DFT results

| crystal | case | method | remark | ΔBE(Ga 2p) relative to the Ga mean in the defect-free film [eV] |
|---|---|---|---|---|
| a-InGaZnO$_4$ at a low density of 5.53 g/cm³ | Ga atom (with a share of the trapped electrons; neighbours O at 1.87, 1.88 and 1.92 Å; nearest metal Ga at 2.40 Å; 4.55 Å from the defect) at an O vacancy holding one H (charge -1; as H on metal; the missing O was bonded to 1 In and 2 Ga; nearest metals Ga at 1.6 Å, In at 2.1 Å, Ga at 2.5 Å, Zn at 3.4 Å and In at 3.5 Å) | HSE06 ΔSCF on r2SCAN geometries | not checked against measurements; a learned potential made the glass; metals trap two of the electrons, and in HSE06 such forms are almost never as stable as charge +1; includes a lasting rearrangement of the glass; without the cell's charged background, about 0.2 eV higher per unit of positive charge | -0.46 |